| crystal | space group | system | theory | result |
|---|---|---|---|---|
| WS$_2$ | - | freestanding sheet, bilayer, parallel stacking, S over W | rev-vdW-DF2 | adhesion energy between the two layers 0.397 J/m^2 |
| ZnAuY | I4mm | - | PET-OMAD-S (machine-learned potential) | polycrystalline shear modulus in the Voigt-Reuss-Hill approximation 21.45 GPa; VRH-averaged elastic modulus E 59.38 GPa; single-crystal elastic constant C11 101.0 GPa; single-crystal elastic constant C12 67.40 GPa; single-crystal elastic constant C13 83.08 GPa; single-crystal elastic constant C33 115.7 GPa |
| TiNbRe2 | C2/m | - | PBEsol | enthalpy of formation -0.27 eV/atom |
| NiMnInAl | P4/mmm | periodic 4/4 multilayer | PBE | mean atomic volume 14.6 Å³/atom |